First-principles data

Mo<sub>4</sub>GaS<sub>8</sub> in F-43m, W incorporated on the Mo sublattice (WMo), 25% W by HLE17 => density of states within about 0.4 eV of the Fermi level 0.408 states/eV per atom, spin polarisation near the Fermi level -32.92 %, net spin moment of the cell 0.998 μB, largest spin moment on one atom 0.275 μB
Hf<sub>4</sub>Ru<sub>7</sub>Si<sub>6</sub> in Im-3m, neutral Hf vacancy (VHf), 34-atom cell, from the pure elements by WC (remark: doubtful: it includes the strain energy of another functional's geometry) => formation energy 4.7 eV
Ti<sub>6</sub>AuAs<sub>2</sub> in P31m, neutral interstitial C atom (C<sub>i</sub>), 27-atom cell by PBEsol => density of states within about 0.4 eV of the Fermi level 0.742 states/eV per atom
SnZnSeTe, neutral Zn vacancy in a sheet, 36-atom cell by HSE06 (remark: doubtful) => ionization energy 6.2 eV